DFT results

- 4H-SiC [P63mc], manganese at the silicon position (Mn_Si), 4H polytype, charge +1, spin 1, on the hexagonal site of Si, about C3v symmetry, nucleus: C with 4 Si at 1.87 to 1.90 Å, 3.61 Å from the atom with the most spin, mean of 3 alike: HSE06 (remark: may be spin-contaminated) principal ¹³C hyperfine value (smallest in size) -0.02 MHz, principal ¹³C hyperfine value (middle in size) 0.13 MHz, principal ¹³C hyperfine value (largest in size) 1.75 MHz, core-polarization part of the isotropic ¹³C hyperfine coupling 0.05 MHz
- C [Fd-3m], Cu on C's site, charge -1, spin 1, about C2v symmetry, nucleus: C with 4 C at 1.53 to 1.55 Å, 3.86 Å from the atom with the most spin, mean of 4 alike: HSE06 principal ¹³C hyperfine value (smallest in size) 7.10 MHz, principal ¹³C hyperfine value (middle in size) 7.18 MHz, principal ¹³C hyperfine value (largest in size) 10.5 MHz, core-polarization part of the isotropic ¹³C hyperfine coupling -0.89 MHz